monoclinic BLaS3 (space group P21/m, no. 11), (100) surface plane, 15.1 Å film; DFT (r2SCAN); ionization potential 5.80 eV
tetragonal BrI4Na5 (space group I4/mmm, no. 139), (100) surface plane, 9.0 Å film; hybrid DFT (HSE06); ionization potential 6.29 eV
tetragonal magnesium vanadium oxide Mg4VO5 (space group I4/m, no. 87), (001) surface plane, 6.4 Å film; r2SCAN+D3(BJ)-ATM (remark: not the ground state); ionization potential 1.89 eV
orthorhombic O2Te (space group Fdd2, no. 43), (010) surface plane, 10.6 Å film; HSEsol+SOC; ionization potential 6.77 eV
Cu2CdSiS2Se2 (space group Fmm2), (110) surface, 11.1 Å film; DFT (PBEsol); ionization potential 5.49 eV
INTh, Br_I in a sheet, 25% Br; hybrid DFT (HSE06); ionization potential 6.64 eV
Pb4SnS3Se2 (space group Imm2), (010) surface, 11.9 Å film; DFT (PBEsol); ionization potential 4.28 eV
BrClO2Sc2, Se_Br in a sheet, 1 in 4; r2SCAN+D3(BJ) (remark: doubtful); ionization potential 7.05 eV
tetragonal titanium selenide Ti5Se4 (space group I4/m, no. 87), (001) surface plane, 3.4 Å film; DFT (r2SCAN); ionization potential 3.76 eV
trigonal magnesium silver chloride MgAgCl3 (space group P-31m, no. 162), (10-10) surface plane, 17.0 Å film; N12; ionization potential 7.25 eV
barium gold phosphide Ba2AuP, (110)-oriented film, about 8 Å thick (on the ordered crystal's own axes); HISS; ionization potential 3.13 eV
orthorhombic indium bismuth telluride InBiTe (space group Pnma, no. 62), (010) surface plane, 8.9 Å film; DFT (r2SCAN); ionization potential 4.68 eV
orthorhombic CdHg4SeTe4 (space group Imm2, no. 44), (010) surface plane, 6.8 Å film; HISS; ionization potential 5.55 eV
Ruddlesden-Popper Sr2TiO4 (space group I4/mmm), (100) surface, 9.7 Å film; hybrid DFT (HSE06); ionization potential 4.78 eV
rhombohedral AsBiLa2 (space group R-3m, no. 166), (11-20) surface plane, 8.9 Å film; hybrid DFT (HSE06); ionization potential 3.69 eV
LiMnIrO6 (space group P312), (11-20) surface, 10.0 Å film; DFT (r2SCAN); ionization potential 6.85 eV